DFT results

1. gaseous SiFBrI2⁻, doublet, anion of: bromofluorodiiodosilane: ωB97X-D3(BJ) I-Si-I angle 148 degrees